Simulation summary

When a (110) slab of Ag5In2 (Cccm) is calculated with RPA, on RPBE's structures (remark: relaxed again to a volume 8% larger than its try's), the adsorption energy of OH in the random phase approximation is 0.00 eV.

When Ta2V3C4 (C2/m) is calculated with DFT (r2SCAN), the shear modulus is 166 GPa and the E is 412 GPa.

When BaYCl5 (C2/c) is calculated with DFT (r2SCAN), the volume per atom is 25.8 Å³ per atom.

We ran DFT (r2SCAN) on Fe3Al8 (C2/c) and found that its volume per atom is 13.5 Å³ per atom.

We ran DFT-PBEsol on KMgSb (P4/nmm) and found that its bulk elastic modulus is 24 GPa.

We ran DFT (r2SCAN) on ZrCo2B2 (I4/mmm) and found that its volume per atom is 10.2 Å³ per atom.

We ran DFT (r2SCAN) on a (111) slab of Ti2GaSi3 (Amm2) and found that its surface energy σ is 1.76 J/m².

We ran DFT (r2SCAN) on Pa4Al3 (P6/mmm) and found that its volume per atom is 21.9 Å³ per atom.

When the (001) surface of Sc2Zr3N4 (C2/m) is calculated with DFT (r2SCAN), the electron work function is 3.49 eV.

We ran r²SCAN+rVV10 on the (110) surface of NiRhSb6 (C2/m) (no spin) and found that its surface energy σ is 0.92 J/m².

We ran DFT (r2SCAN) on Hf2Ge (P-62m) and found that its bulk elastic modulus is 140 GPa.

We ran hybrid DFT (HSE06) on Ca3MgTe4 (Cmmm) and found that its computed energy band gap is 2.22 eV.

We ran DFT (r2SCAN) on a (001) slab of Hf4Co2In3Ga2 (P2/m) and found that its electron work function is 4.22 eV.

We ran DFT (r2SCAN) on quaternary Heusler VFeCoAl (F-43m) and found that its maximum magnetic moment on an individual atom is 1.51 Bohr magnetons, its magnetization is 0.00 T and its abs(P(E_F)) is 0.00 %.

We ran DFT (r2SCAN) on CaY3Ir8 (R3m) and found that its formation enthalpy is -0.80 eV/atom.

When TbRuGa3 (Pm-3m) is calculated with DFT (r2SCAN), the volume per atom is 17.4 Å³ per atom.

We ran r²SCAN+U on Mg30CoVO32 (P4/mmm) and found that its net magnetic moment μ is 0.00 μB per atom.

When a (211) slab of cubic SrZrO3 (Pm-3m) is calculated with r²SCAN+rVV10, the surface energy σ is 1.59 J/m².

We ran G0W0 from r²SCAN (with r²SCAN's spin-orbit coupling added) on LaGaTeO6 (P-31c) and found that its computed min. direct gap (G0W0, incl. SOC) is 6.12 eV and its computed E_g,dir − E_g (G0W0+SOC) is 0.06 eV.

When a (001) slab of TiTa3B4 (Pmm2) is calculated with the study of adsorption in BEEF-vdW (on RPBE's structures), the BEEF-vdW error estimate for E_ads(O) is 0.21 eV.

When WIn31Sn16S16 (P2) is calculated with r²SCAN+rVV10, the density is 5.28 g cm⁻³, the E_hull (compound itself excluded from the hull) is 132 meV/atom, the E_coh per atom is 3.28 eV/atom and the density of states at the Fermi energy is 0.01 per eV per atom.

When Pb3TiO5 (P4mm) is calculated with the study of doping limits (r²SCAN+rVV10, against HSE06's band edges), the E_pin(p-type) − E_VBM is 0.56 eV and the n-type doping limit below the CBM is 0.83 eV.

When Na_i in Zn3TeSe2 (Cc) is calculated with a hydrogen-like model (on r²SCAN+rVV10's band mass) (remark: a hydrogen-like estimate), the depth of the donor charge transition level from the CBM is 0.02 eV and the deepest defect level measured from the nearest band edge is 0.02 eV.

When a (103) slab of chalcopyrite CdSnP2 (I-42d) is calculated with r²SCAN+rVV10, the surface energy σ is 0.84 J/m².